anatase HfO2 in I41/amd | LDA (VWN) (remark: doubtful: it includes the strain energy of another functional's geometry) | total energy relative to the CaF₂-type structure: 11.36 meV per atom